{"formula": "MnRh₂Ga", "sg": "#225", "case": "(110) face, 8.4 Å film", "xc": "r²SCAN+rVV10", "surface energy [J/m2]": 2.29}
{"formula": "Sc₂CuS", "sg": "#63", "case": "(001) face, 11.2 Å film", "xc": "r²SCAN+D3(BJ)-ATM", "surface energy [J/m2]": 1.56}
{"formula": "RuPt₈", "sg": "#139", "case": "(110) face, 11.7 Å film", "xc": "vdW-DF-cx", "remark": "doubtful: it includes the strain energy of another functional's geometry", "surface energy [J/m2]": 2.38}
{"formula": "Sc₅As₄Se", "sg": "#87", "case": "(110) face, 6.0 Å film", "xc": "DFT (PBEsol)", "surface energy [J/m2]": 1.30}
{"formula": "UBiTe", "sg": "#129", "case": "(001) face, 8.9 Å film", "xc": "DFT-LDA", "remark": "doubtful: it includes the strain energy of another functional's geometry", "surface energy [J/m2]": 0.65}
{"formula": "ZrTa2Nb3", "sg": "P4/mmm", "case": "(110) surface, 4.7 Å film", "xc": "r2SCAN meta-GGA", "surface energy [J/m2]": 2.12}
{"formula": "ordered ZnS₀.₄Se₀.₂Te₀.₄", "sg": "#119", "case": "(100) face, 8.1 Å film", "xc": "HISS", "remark": "doubtful: it includes the strain energy of another functional's geometry", "surface energy [J/m2]": 0.34}
{"formula": "TiTaW4", "sg": "Cmmm", "case": "(100) surface, 6.7 Å film", "xc": "HSE06 hybrid DFT", "remark": "doubtful: it includes the strain energy of another functional's geometry", "surface energy [J/m2]": 3.36}
{"formula": "Sr₃SSe₂", "sg": "#71", "case": "(010) face, 6.1 Å film", "xc": "r2SCAN meta-GGA", "surface energy [J/m2]": 0.41}
{"formula": "rocksalt InAs", "sg": "#225", "case": "(110) face, 12.0 Å film", "measured": "InAs (F-43m): surface energy 0.43 J/m² (single crystal, (110) face, indentation)", "xc": "r²SCAN+SOC", "surface energy [J/m2]": 0.59}
{"formula": "Ta₄Pt", "sg": "#87", "case": "(100) face, 7.1 Å film", "xc": "DFT (PBEsol)", "surface energy [J/m2]": 2.69}
{"formula": "Be₂ZnSe₃", "sg": "#9", "case": "(010) face, 5.6 Å film", "xc": "DFT (PBEsol)", "surface energy [J/m2]": 0.55}